Simulation summary

a-InGaZnO$_4$ obtained at a quenching rate of 270 K ps⁻¹, O atom (bonded to 1 In and 2 Zn at 1.91 to 2.07 Å), quenched, defect-free, sample ID 4 | r²SCAN (remark: such values missed their lab check; a learned potential made the glass) | ¹⁷O quadrupolar coupling constant C_Q: 4.59 MHz | η (EFG): 0.21
amorphous oxide with a metal composition of In:Ga:Zn = 2:2:1, O atom (bonded to 2 Ga and 1 Zn at 1.84 to 2.02 Å), quenched, defect-free, sample ID 3 | r²SCAN (remark: such values missed their lab check; a learned potential made the glass) | ¹⁷O quadrupolar coupling constant C_Q: 5.28 MHz | η (EFG): 0.64
amorphous oxide with a metal composition of In:Ga:Zn = 3:1:1, O atom (bonded to 1 In and 2 Ga; 3.05 Å from the defect) at an O vacancy (charge 0; the missing O was bonded to 3 In; nearest metals In at 1.7 Å, In at 1.8 Å, In at 2.2 Å, In at 3.2 Å and Ga at 3.6 Å) | r²SCAN (remark: such values missed their lab check; a learned potential made the glass) | ¹⁷O quadrupolar coupling constant C_Q: 3.61 MHz | η (EFG): 0.65
amorphous In-Ga-Zn oxide (In:Ga:Zn = 4:2:3), O atom (bonded to 1 In, 1 Ga and 2 Zn at 1.84 to 2.27 Å), defect-free, quenched sample 5 | r²SCAN (remark: such values missed their lab check; a learned potential made the glass) | ¹⁷O quadrupolar coupling constant C_Q: -4.53 MHz | η (EFG): 0.53
amorphous In-Ga-Zn oxide (In:Ga:Zn = 2:1:1), O atom (bonded to 1 In, 1 Ga and 1 Zn at 1.90 to 2.05 Å), defect-free, quenched sample 3 | r²SCAN with semicore states (remark: such values missed their lab check; a learned potential made the glass) | ¹⁷O quadrupolar coupling constant C_Q: 5.74 MHz
amorphous oxide with a metal composition of In:Ga:Zn = 1:3:2, O atom (bonded to 3 Ga at 1.86 to 1.90 Å), quenched, defect-free, sample ID 3 | r²SCAN with semicore states (remark: such values missed their lab check; a learned potential made the glass) | ¹⁷O quadrupolar coupling constant C_Q: 5.96 MHz
amorphous In-Zn-O with In:Zn = 1:3, O atom (bonded to 2 In and 3 Zn; 2.58 Å from the defect) at an O vacancy (charge 0; the missing O was bonded to 2 In and 2 Zn; nearest metals Zn at 1.5 Å, In at 1.9 Å, In at 2.4 Å, Zn at 2.6 Å and Zn at 3.0 Å) | LAK on r²SCAN geometries (remark: such values missed their lab check; a learned potential made the glass; it may ionize in a larger cell; includes a lasting rearrangement of the glass) | ¹⁷O quadrupolar coupling constant C_Q: 1.62 MHz
amorphous In-Zn-O with In:Zn = 2:1, O atom (bonded to 1 In and 3 Zn; 3.85 Å from the defect) at interstitial H (charge +1; as a hydroxyl; nearest metals Zn at 2.3 Å, In at 2.6 Å, In at 2.6 Å, Zn at 2.6 Å and In at 2.9 Å) | HSE06 on r²SCAN geometries (remark: such values missed their lab check; a learned potential made the glass) | ¹⁷O quadrupolar coupling constant C_Q: -2.93 MHz
amorphous In-Ga-O with In:Ga = 1:2, O atom (bonded to 1 In and 2 Ga at 1.83 to 2.17 Å), quenched, defect-free, sample ID 2 | HSE06 on r²SCAN geometries (remark: such values missed their lab check; a learned potential made the glass) | ¹⁷O quadrupolar coupling constant C_Q: 5.17 MHz
amorphous In-Ga-Zn oxide (In:Ga:Zn = 4:1:1), O atom (bonded to 2 In and 2 Ga at 1.91 to 2.39 Å), defect-free, quenched sample 1 | r²SCAN (remark: such values missed their lab check; a learned potential made the glass) | ¹⁷O quadrupolar coupling constant C_Q: 4.50 MHz | η (EFG): 0.35
amorphous In-Ga-Zn oxide (In:Ga:Zn = 1:1:4), O atom (bonded to 1 In, 1 Ga and 1 Zn; 2.81 Å from the defect) at an O vacancy holding one H (charge -1; as H on metal; the missing O was bonded to 2 Ga and 1 Zn; nearest metals Ga at 1.8 Å, Zn at 1.9 Å, Ga at 2.7 Å, Ga at 3.1 Å and Ga at 3.4 Å) | HSE06 on r²SCAN geometries (remark: such values missed their lab check; a learned potential made the glass; it may ionize in a larger cell; metals trap two of the electrons, and in HSE06 such forms are almost never as stable as charge +1) | ¹⁷O quadrupolar coupling constant C_Q: -3.20 MHz
amorphous In-Zn oxide (In:Zn = 1:1), O atom (bonded to 2 In and 1 Zn; 3.03 Å from the defect) at interstitial H (charge -1; as H on metal; nearest metals In at 1.8 Å, Zn at 2.3 Å, Zn at 2.6 Å, Zn at 2.7 Å and In at 3.2 Å) | r²SCAN (remark: such values missed their lab check; a learned potential made the glass; usually not the lowest form at this charge) | ¹⁷O quadrupolar coupling constant C_Q: 4.60 MHz | η (EFG): 0.64
amorphous In-Ga-Zn oxide (In:Ga:Zn = 3:1:2), O atom (bonded to 1 In, 1 Ga and 1 Zn; 3.44 Å from the defect) at an O vacancy holding one H (charge -1; as H on metal; the missing O was bonded to 2 In and 2 Zn; nearest metals In at 1.3 Å, In at 1.7 Å, In at 2.8 Å, Zn at 3.8 Å and Ga at 3.8 Å) | HSE06 on r²SCAN geometries (remark: such values missed their lab check; a learned potential made the glass; metals trap two of the electrons, and in HSE06 such forms are almost never as stable as charge +1) | ¹⁷O quadrupolar coupling constant C_Q: 6.10 MHz
amorphous Ga-Zn-O with Ga:Zn = 1:1, O atom (bonded to 2 Ga and 1 Zn; 3.54 Å from the defect) at an O vacancy (charge +2; the missing O was bonded to 1 Ga and 3 Zn; nearest metals Ga at 2.5 Å, Zn at 2.6 Å, Zn at 2.7 Å, Zn at 2.8 Å and Ga at 3.6 Å) | LAK on r²SCAN geometries (remark: such values missed their lab check; a learned potential made the glass; includes a lasting rearrangement of the glass) | ¹⁷O quadrupolar coupling constant C_Q: 4.75 MHz
amorphous In-Ga-O with In:Ga = 2:1, O atom (bonded to 4 In; 2.84 Å from the defect) at an O vacancy holding one H (charge -1; as H on metal; the missing O was bonded to 2 In and 1 Ga; nearest metals In at 1.8 Å, In at 2.2 Å, Ga at 2.9 Å, Ga at 3.2 Å and Ga at 3.2 Å) | r²SCAN (remark: such values missed their lab check; a learned potential made the glass; it may ionize in a larger cell; metals trap two of the electrons, and in HSE06 such forms are almost never as stable as charge +1) | ¹⁷O quadrupolar coupling constant C_Q: 1.93 MHz | η (EFG): 0.57
amorphous oxide with a metal composition of In:Ga:Zn = 1:1:2, O atom (bonded to 1 Ga and 2 Zn; 3.57 Å from the defect) at an O vacancy holding two H (charge +2; as one H on metal and a hydroxyl; the missing O was bonded to 1 In and 3 Zn; nearest metals Zn at 2.0 Å, Zn at 2.0 Å, In at 2.1 Å, Zn at 2.4 Å and Zn at 3.6 Å) | r²SCAN (remark: such values missed their lab check; a learned potential made the glass) | ¹⁷O quadrupolar coupling constant C_Q: 4.77 MHz | η (EFG): 0.40
amorphous In-Zn oxide (In:Zn = 1:5), O atom (bonded to 3 In and 1 Zn at 2.07 to 2.20 Å), defect-free, quenched sample 2 | HSE06 on r²SCAN geometries (remark: such values missed their lab check; a learned potential made the glass) | ¹⁷O quadrupolar coupling constant C_Q: 2.93 MHz
amorphous In2O3, O atom (bonded to 4 In; 3.44 Å from the defect) at an O vacancy (charge 0; the missing O was bonded to 4 In; nearest metals In at 1.6 Å, In at 1.8 Å, In at 2.2 Å, In at 2.5 Å and In at 3.6 Å) | HSE06 on r²SCAN geometries (remark: such values missed their lab check; a learned potential made the glass) | ¹⁷O quadrupolar coupling constant C_Q: -2.01 MHz
amorphous Ga-Zn-O with Ga:Zn = 1:5, O atom (bonded to 1 Ga and 2 Zn; 3.12 Å from the defect) at an O vacancy (charge 0; the missing O was bonded to 1 Ga and 3 Zn; nearest metals Zn at 1.3 Å, Zn at 1.6 Å, Zn at 1.8 Å, Ga at 2.3 Å and Zn at 3.3 Å) | r²SCAN (remark: such values missed their lab check; a learned potential made the glass) | ¹⁷O quadrupolar coupling constant C_Q: 3.66 MHz | η (EFG): 0.25
amorphous In-Ga-O with In:Ga = 3:1, O atom (bonded to 2 In and 1 Ga; 2.61 Å from the defect) at interstitial H (charge -1; as H on metal; nearest metals In at 1.8 Å, In at 1.9 Å, Ga at 3.1 Å, In at 3.2 Å and In at 3.4 Å) | LAK on r²SCAN geometries (remark: such values missed their lab check; a learned potential made the glass; usually not the lowest form at this charge; includes a lasting rearrangement of the glass) | ¹⁷O quadrupolar coupling constant C_Q: 3.19 MHz
amorphous In-Ga-O with In:Ga = 1:1, O atom (bonded to 2 In and 1 Ga; to 2 In and 2 Ga without the defect; 2.64 Å from the defect) at an O vacancy (charge 0; the missing O was bonded to 4 In; nearest metals In at 1.7 Å, In at 2.1 Å, In at 2.5 Å, In at 2.6 Å and Ga at 3.8 Å) | HSE06 on r²SCAN geometries (remark: such values missed their lab check; a learned potential made the glass; includes a lasting rearrangement of the glass; the sign means little, as η is near 1) | ¹⁷O quadrupolar coupling constant C_Q: 1.42 MHz
amorphous oxide with a metal composition of In:Ga:Zn = 2:1:2, O atom (neighbours Zn at 1.98 Å (which has 4 O), Zn at 2.07 Å (4 O), In at 2.16 Å (6 O), In at 2.18 Å (6 O); 2.74 Å from the defect) at an O vacancy holding one H (charge +1; as H on metal; the missing O was bonded to 2 Ga and 1 Zn; nearest metals Ga at 1.8 Å, Zn at 2.1 Å, Ga at 2.3 Å, Zn at 2.9 Å and In at 3.2 Å) | HSE06 on r²SCAN geometries (remark: such values missed their lab check; a learned potential made the glass) | ¹⁷O quadrupolar coupling constant C_Q: 2.94 MHz | η (EFG): 0.45
amorphous oxide with a metal composition of In:Ga:Zn = 10:1:1, O atom (bonded to 3 In and 1 Ga; 2.80 Å from the defect) at an O vacancy (charge +2; the missing O was bonded to 2 In, 1 Ga and 1 Zn; nearest metals Zn at 1.9 Å, In at 2.3 Å, In at 2.5 Å, Ga at 2.5 Å and Ga at 3.6 Å) | r²SCAN (remark: such values missed their lab check; a learned potential made the glass) | ¹⁷O quadrupolar coupling constant C_Q: 3.65 MHz | η (EFG): 0.57
amorphous In-Zn-O with In:Zn = 1:2, O atom (bonded to 3 In and 1 Zn; 3.21 Å from the defect) at an O vacancy holding two H (charge 0; as two H on metals; the missing O was bonded to 4 In; nearest metals In at 2.3 Å, In at 2.6 Å, In at 2.6 Å, In at 2.8 Å and Zn at 3.0 Å) | r²SCAN (remark: such values missed their lab check; a learned potential made the glass) | ¹⁷O quadrupolar coupling constant C_Q: 2.57 MHz | η (EFG): 0.05